r2SCAN meta-GGA run on monoclinic Sc3AsS3 (space group Cm, #8) finished: median energy of the optical transitions = 4.863 eV
MS0 run on orthorhombic MgInH5 (space group Immm, #71) finished: median energy of the optical transitions = 6.228 eV
mBJ run on tetragonal Y2SiCrO8 (space group I-4, #82), under 6 GPa finished: median energy of the optical transitions = 5.785 eV
HSE06 hybrid DFT run on monoclinic Li2CdSiS2Se2 (space group Cc, #9) finished: median energy of the optical transitions = 7.397 eV
r2SCAN meta-GGA run on K2SnBr6 (space group I4/m), on the lattice of K2GeBr6 finished: median energy of the optical transitions = 8.139 eV
r2SCAN meta-GGA run on monoclinic AgGaSeSO8 (space group C2/m, #12), C2/m configuration, 0% heteroatomic pairs finished: median energy of the optical transitions = 10.55 eV, energy relative to the Cm order = 1.164 meV/atom
DFT (PBEsol) run on orthorhombic CuCd2GaSe4 (space group Pmn2_1, #31) finished: median energy of the optical transitions = 4.054 eV
r2SCAN meta-GGA run on tetragonal ordered W0.75Mo0.25O3 (space group I4mm, #107), uniaxial strain ∥ [100]: -2.4% finished: median energy of the optical transitions = 5.102 eV, energy relative to the unstrained cell = 12.86 meV/atom, uniaxial stress, positive in tension = -11.90 GPa
r²SCAN+rVV10 run on HgCN2 (space group P21/c) finished: median energy of the optical transitions = 6.625 eV
HSE06+D3 run on tetragonal NaHSe (space group P4/nmm, #129) finished: median energy of the optical transitions = 7.834 eV
TASK run on rhombohedral KSc2NbO6 (space group R3, #146) finished: median energy of the optical transitions = 8.889 eV
TASK run on Föppl-structure LiO, uniaxial strain ∥ [1-100]: -1.5% finished: median energy of the optical transitions = 12.72 eV
r²SCAN+rVV10 run on orthorhombic PbAl2SnO6 (space group Amm2, #38) finished: median energy of the optical transitions = 7.194 eV
HSE06+BSE run on hexagonal SrGa2P2 (space group P6_3/mmc, #194) finished: median energy of the optical transitions = 3.723 eV
Hartree-Fock run on monoclinic ordered AgCNTe0.75S0.25 (space group Pm, #6), +4.5% biaxial strain parallel to (001) finished: median energy of the optical transitions = 12.94 eV
DFT (PBEsol) run on Cu2BiSbS2Cl4 (space group Amm2) finished: median energy of the optical transitions = 3.834 eV
HSE06+BSE run on rhombohedral K2NaYCl6 (space group R-3, #148) finished: median energy of the optical transitions = 8.478 eV
r²SCAN+rVV10 run on monoclinic AuZnI3 (space group C2/m, #12) (remark: doubtful: the cell's symmetry or starting geometry may have kept it from a lower structure) finished: median energy of the optical transitions = 5.295 eV
r2SCAN meta-GGA run on orthorhombic Ta2O5 (space group Pnma, #62), lattice parameters set to V2O5 values finished: median energy of the optical transitions = 8.698 eV
HSE06+BSE run on trigonal Zr2PtS6 (space group P-31m, #162) finished: median energy of the optical transitions = 3.785 eV
r²SCAN+D4 run on monoclinic ZnN6 (space group C2, #5), under 6 GPa finished: median energy of the optical transitions = 6.176 eV
r2SCAN meta-GGA run on monoclinic InNbP2O8 (space group C2/m, #12) finished: median energy of the optical transitions = 6.570 eV
BEEF-vdW run on orthorhombic Mg2MoO5 (space group Cmcm, #63), under 15 GPa finished: median energy of the optical transitions = 4.890 eV
LAK run on Rb2SnClBr5 (space group I4mm) finished: median energy of the optical transitions = 8.704 eV